rev-vdW-DF2 run on a-SiO₂ (4.1 OH/nm²), band of the N-C stretch of CH2 bonded to C and N (mixed with the N-C stretch of CH3 bonded to N; one mode per cell) at the reacting site before the step O-H* + (O)2Hf(NEtMe)2* → (O)3Hf(NEtMe)* + HNEtMe (earlier: Hf(NEtMe)4 binds at O-H and loses NEtMe as HNEtMe, then the grafted group loses NEtMe as HNEtMe to another O-H), 1.5 nm² surface cell (remark: such values missed their lab check in r2SCAN+rVV10; one small patch, and a learned potential made the glass) finished: harmonic vibrational frequency = 1131 cm^-1